DFT results

We ran r²SCAN+rVV10 on monolayer MoS2 on Zn(0001) and found that its unrelaxed work of separation is 0.449 J/m², its spacing is 3.122 Å, its work function of the contact is 4.365 eV and its change of vacuum level on adding the sheet is 0.299 eV.
When a VH2/Si(001) stack is calculated with DFT-r2SCAN, the interface energy is 1.33 J/m².